Computed values

formula; symmetry; system; functional; remark; change in volume [%]
rhombohedral Mn3CdSe2Te2; R3m, no. 160; at 1.5 GPa; PBEsol; not the ground state; -3.609
rhombohedral ordered Ge2.5Si2.5C2; R3m, no. 160; at 2 GPa; r2SCAN; -; -1.912
rhombohedral AlMoO2; R-3m, no. 166; at 12 GPa; r2SCAN; -; -4.936
C9H5F3MoO3; P1; at 2 GPa; r2SCAN+D3(BJ); doubtful: two programs disagree under rVV10; -10.71
C10H24Cu2N4O8; P-1; at 8 GPa; r2SCAN+D3(BJ); not the ground state; -19.05
TaCo5Al4; P4/mmm; at 6 GPa; r2SCAN; -; -2.679
trigonal Sn3Hf2S6Se4; P3m1, no. 156; at 2 GPa; HSE06+D3; -; -6.959
C5H5NO; P41212; at 2 GPa; HSE06+D3; -; -10.89
tetragonal WY2; I4/mmm, no. 139; at 4 GPa; r2SCAN; -; -6.508
rhombohedral C4Cl3CoO4Ge; R3, no. 146; at 1.5 GPa; r2SCAN+D3(BJ); -; -9.970
AgCu2Al4; R-3m; at 4 GPa; r2SCAN; -; -3.306
trigonal Y2Ti6N; P-3m1, no. 164; at 1.5 GPa; r2SCAN; -; -1.793